amorphous In-Ga oxide (In:Ga = 2:1), In atom (bonded to 6 O; 3.96 Å from the defect) at an O vacancy (charge +2; the missing O was bonded to 1 In and 2 Ga; nearest metals Ga at 2.1 Å, In at 2.2 Å, Ga at 2.6 Å, Ga at 2.8 Å and In at 3.6 Å) / LAK on r2SCAN geometries (remark: such values missed their lab check, which had only other elements; a learned potential made the glass; includes a lasting rearrangement of the glass) / quadrupole coupling C_Q of ¹¹⁵In: -177 MHz